- Sc10Sb3Te3 [P-62m, no. 189], In replacing Sc (next to 3 Sb, 2 Sc and 3 Te), site fraction 1/20: PET-OMAD-S (machine-learned potential) substitution energy E_sub 1.7 eV
- Ti5Ge3N [P63/mcm, no. 193], C replacing N, site fraction 1/4: DFT-r2SCAN substitution energy E_sub 1.8 eV
- YIrZn [P31m, no. 157], Cu replacing Zn, site fraction 1/9: DFT-PBEsol substitution energy E_sub 0.6 eV
- Ni4AuAl3 [P4/mmm, no. 123], Pb replacing Al (site 1 of 3), site fraction 1/12: DFT-PBEsol substitution energy E_sub 3.1 eV
- Pd3AuSn2Sb6 [R-3], Ag substituting for Pd, 1 in 6: DFT-PBEsol substitution energy E_sub 1.4 eV
- CaFe2Ni3 [P6/mmm], Hf substituting for Ca, 1 in 6: DFT-r2SCAN substitution energy E_sub 0.0 eV
- Pt2Si [P31m, no. 157], Ru replacing Pt (11-fold site), site fraction 1/18: PET-MAD-S 1.6 (machine-learned potential) substitution energy E_sub 0.6 eV
- Hf8C4N [R-3m, no. 166], Bi replacing Hf (3-fold site), site fraction 1/16: DFT-PBEsol substitution energy E_sub 4.0 eV
- W2MoN3 [P-6m2, no. 187], C replacing N (next to 6 W), site fraction 1/12: MS2 (remark: doubtful: it includes the strain energy of another functional's geometry) substitution energy E_sub -0.5 eV
- NbS [P-3m1, no. 164], Sn replacing Nb, site fraction 1/18: TM (remark: doubtful: it includes the strain energy of another functional's geometry) substitution energy E_sub 3.2 eV
- YIrSi3 [I4mm, no. 107], Ge replacing Si (5-fold site), site fraction 1/15: DFT-PBEsol substitution energy E_sub 0.3 eV
- Cu10Sn3 [P63/m, no. 176], Pb replacing Sn, site fraction 1/6: DFT-r2SCAN substitution energy E_sub 0.8 eV
- CoIn6 [P4/mmm, no. 123], Zn replacing In (site 1 of 3), site fraction 1/24: r2SCAN+SOC substitution energy E_sub 0.3 eV
- BaMgGa [P4/nmm], Cd substituting for Ga, 1 in 8: optPBE-vdW substitution energy E_sub 0.3 eV
- Ga8TeSe3S4 [Pm, no. 6], Br replacing S (site 1 of 4), site fraction 1/8: N12 (remark: doubtful: it includes the strain energy of another functional's geometry) substitution energy E_sub 1.2 eV
- PtTe [R-3m, no. 166], S replacing Te, site fraction 1/14: rVV10 substitution energy E_sub 0.1 eV
- MgCd5S2Se4 [R3, no. 146], In replacing Cd (next to 1 S and 3 Se), site fraction 1/10: r2SCAN+D3(BJ)-ATM substitution energy E_sub 1.1 eV
- Pb4S2SeTe [Pmm2], I substituting for Te, 1 in 4: DFT-r2SCAN (remark: doubtful) substitution energy E_sub 0.0 eV
- Ba2IrCu [R3m, no. 160], Ag replacing Cu, site fraction 1/7: SevenNet-l3i5 (machine-learned potential) substitution energy E_sub 0.4 eV
- PtNi3CuAl3 [P4mm, no. 99], Ag replacing Pt, site fraction 1/4: DFT (LDA) (remark: doubtful: it includes the strain energy of another functional's geometry) substitution energy E_sub 1.2 eV
- TiRh7 [Fm-3m, no. 225], Zr replacing Ti, site fraction 1/4: DFT-PBEsol substitution energy E_sub -0.1 eV
- Au2AgSn [P4/mmm, no. 123], Cd replacing Ag, site fraction 1/8: r2SCAN+SOC (remark: doubtful: it includes the strain energy of another functional's geometry) substitution energy E_sub -0.2 eV
- Sb2Se2Te [R-3m, no. 166], Ga replacing Sb, site fraction 1/26: rVV10 substitution energy E_sub -0.2 eV
- ScInN2 [Pm], Si substituting for In (site 1 of 3), 1 in 6: DFT-HSE06 (remark: doubtful: it includes the strain energy of another functional's geometry) substitution energy E_sub 0.3 eV